Sb2(SO4)3 [P21/c] | r²SCAN | energy of formation -1.38 eV/atom; vs measured: formation enthalpy -574.2 kcal/mol (298 K)
MgInVS4 [Imma] | r2SCAN shifted to the HSE06 gap | computed onset above band gap 0.23 eV | onset of direct absorption at 10 per μm 2.19 eV
Ni2Co3O8 [P-1] | r2SCAN+U | log moment slope with log volume 0.75 | hydrostatic bulk modulus 160 GPa
Mg16IrAl12 [R3m] | r²SCAN | resistivity times mean free path along worst axis 25.5 ×10⁻¹⁶ Ω m²
Mo₅PtTa₆ [Immm, No. 71] | r²SCAN | mean Bader basin volume (Ta) 15.0 Å³ | mean Bader basin volume (Mo) 17.5 Å³ | mean Bader basin volume (Pt) 21.8 Å³
AgSr₂Zn [Fm-3m, No. 225] | r²SCAN | volume 29.5 Å³/atom
Al₂Ca₂MgO₁₂Si₃ [P-1, No. 2] | r²SCAN | mean electron mass 0.47 m_e
SbSe₂Zr₂ [R-3m, No. 166] | r2SCAN+rVV10 | quadrupole coupling size (Sb) 81.4 MHz | highest NQR line (Sb) 24.4 MHz | field gradient Vzz (Se) 0.68 ×10²¹ V/m² | field gradient's asymmetry (Se) 0.00
Br₆CsSnTl [P312, No. 149] | r2SCAN+rVV10 | distance to the next valence band 0.37 eV
CoGaIrSc [F-43m, No. 216] | r²SCAN | shear modulus 71.2 GPa | Young's modulus 185 GPa | Poisson ratio 0.30 | density 10.6 g/cm³ | hydrostatic bulk modulus 157 GPa | universal anisotropy index 0.64
TiV [P4/nmm, No. 129] | r²SCAN | states at the Fermi level per eV per atom of its element (Ti 3d) 1.44 | states at the Fermi level per eV per atom of its element (V 3d) 1.07
Ba2LaBiO6 [C2/m] | r²SCAN | distance to the next valence band 0.00 eV
C₁₆H₁₆N₂O₂ [P-1, No. 2] | r2SCAN+rVV10 | mean Bader charge (C) 0.22 e | mean Bader charge (H) 0.10 e | mean Bader charge (O) -1.24 e | mean Bader charge (N) -1.35 e
Cu4Au4Ge [I4/mmm] | r²SCAN | mean Bader basin volume (Cu) 11.8 Å³ | mean Bader basin volume (Au) 18.3 Å³ | mean Bader basin volume (Ge) 14.2 Å³
BaSr2(BO3)2 [C2/m] | r²SCAN | gap slope with pressure 102 meV/GPa | computed gap slope with log volume -4.11 eV | computed least direct gap slope with log volume -4.11 eV | hydrostatic bulk modulus 40.4 GPa
Al₂FePt [P4/mmm, No. 123] | r²SCAN | shear modulus 79.8 GPa | Young's modulus 208 GPa | Poisson ratio 0.30 | density 9.35 g/cm³ | hydrostatic bulk modulus 173 GPa | universal anisotropy index 0.44